First-principles data

With DFT-HSE06, we obtain for Co₃Al₂Ge (Cmmm, No. 65) (on the lattice of Co3Ga2Ge) a theoretical bandgap energy of 0.00 eV. Calculations on Cs₂MgCl₄ (I4/mmm, No. 139) with DD-PBE0+SOC yield a theoretical bandgap energy of 8.10 eV. Calculations on AuNO3 (R-3c) with HSE12s yield a theoretical bandgap energy of 1.85 eV. Calculations on NaLaRuH₆ (F-43m, No. 216) (+2.25% shear strain between [001] and [110]) with LAK yield a theoretical bandgap energy of 2.78 eV. With rev-vdW-DF2, we obtain for Al2Te3 (P3m1) a theoretical bandgap energy of 0.49 eV. As measured, Al2Te3 (hexagonal, P63mc) has a band gap of 2.3 eV. With DFT-HSE06, we obtain for Sc₂Ni₃Pt (R-3m, No. 166) a theoretical bandgap energy of 0.00 eV. With DFT-HSE06, we obtain for LiAuC₂ (P-6m2, No. 187) a theoretical bandgap energy of 2.30 eV. With SG4, we obtain for SnGe₂Si₅ (P-42m, No. 111) (+1% uniaxial strain along [001]) (remark: doubtful: the gap is so narrow that the bands may be crossed or inverted) a theoretical bandgap energy of 0.04 eV. With DFT-HSE06, we obtain for TiSi₃C₄ (Cm, No. 8) a theoretical bandgap energy of 2.25 eV. With BLYP, we obtain for Rb₂AgRhF₆ (Fm-3m, No. 225) (on the lattice of Cs2AgRhF6) a theoretical bandgap energy of 1.16 eV. Calculations on InAl3P3As (Pmm2) (+1.5% biaxial strain in the (001) plane) with HISS yield a theoretical bandgap energy of 2.47 eV. Calculations on Sr₂CaIn₂As₄ (C2/m, No. 12) with r2SCAN+D3(BJ) yield a theoretical bandgap energy of 0.50 eV. With revPBE0, we obtain for Na₂La₄Ta₂S₁₁O (P1, No. 1) (at 1.5 GPa) a theoretical bandgap energy of 2.97 eV. Calculations on Na₃H₂At (I4/mmm, No. 139) (+2% biaxial strain in the (001) plane, other dimensions held) with rev-vdW-DF2 yield a theoretical bandgap energy of 3.24 eV. Calculations on BAl3N3Sb (P3m1) with rVV10 yield a theoretical bandgap energy of 0.00 eV. With HSE03, we obtain for La2AlGa (Pm) a theoretical bandgap energy of 0.00 eV. Calculations on MgTeO₄ (I-4, No. 82) (on the lattice of MgSeO4) with HSEsol yield a theoretical bandgap energy of 5.07 eV. With DFT-HSE06, we obtain for CaLaPdZn₂ (Imm2, No. 44) (-1.2% biaxial strain in the (100) plane) a theoretical bandgap energy of 0.00 eV. Calculations on hcp Pb (P6₃/mmc, No. 194) (started as C2/m) with HSE12s yield a theoretical bandgap energy of 0.00 eV. Experiment gives Pb (Fm-3m) a band gap of 0 eV (a metal, no gap). Calculations on Cs2O (P-3m1) with DFT-HSE06 yield a theoretical bandgap energy of 2.12 eV. In experiments on Cs2O (R-3m), the band gap is 2.0 eV (approximate). Calculations on Pb₃CdS₄ (R-3m, No. 166) with DFT (LDA) yield a theoretical bandgap energy of 0.55 eV. Calculations on Hf₂AlSiGe (Cm, No. 8) with SOGGA yield a theoretical bandgap energy of 0.00 eV. With HSE12s, we obtain for Ag₂HgGeS₃Te (Cm, No. 8) a theoretical bandgap energy of 0.92 eV. With DFT-r2SCAN, we obtain for MgHgZn₂Te₄ (P-4m2, No. 115) a theoretical bandgap energy of 1.21 eV.